Simulation summary

We ran r2SCAN meta-GGA on the (110) surface of pyrochlore La2Hf2O7 in Fd-3m (ending in half a plane of LaHf over 2 O, from the bulk band edges) and found that its VBM depth below vacuum is 4.33 eV.
We ran r2SCAN meta-GGA on the (10-10) surface of CNAS (Ca3Al3NbSi2O14) (top layer O, then Ca, from the bulk band edges) and found that its VBM depth below vacuum is 7.80 eV.
We ran HSE06 hybrid DFT on c-Hf3N4 (1 0 0) (top layer a half layer of Hf, then 2 N, from the bulk band edges) and found that its electron affinity χ is 2.04 eV.
When the point defect N_S in In2GeS4 in Pnma, orthorhombic (Wyckoff 4c, x = 0.09, y = 0.25, z = 0.45, in the chemical potential limit that most favors the defect) is calculated with r2SCAN with HSE06 band edges, the energy of defect formation with the Fermi level at the gap centre is 2.30 eV.